Simulation summary

Crystal	Space group	System	Method	Remark	Energy of formation [eV]
Fe2Se3O9	P63/m	V_Fe^{×}, 28-atom cell, chemical potentials of the pure elements	WC	not the ground state; doubtful: it includes the strain energy of another functional's geometry	4.1
Ni3In2S2	R-3m	V_In^{×} (6-fold site), 28-atom cell, chemical potentials of the pure elements	PBE	doubtful	1.3